DFT results

Task: estimate the MACE-MPA-0 (machine-learned potential) result for Li2H2OTe [#6] (remark: doubtful: it includes the strain energy of another functional's geometry).
Answer: formation energy -0.99 eV/atom